HSE06@PBE gives WSeTe (space group P-3m1, No. 164) a calculated band gap of 1.06 eV.
DFT-PBE predicts that the (11-20) surface plane of tungsten mononitride (space group P6$_3$mc, No. 186) (8.7 Å slab) has a calculated band gap of 0.00 eV.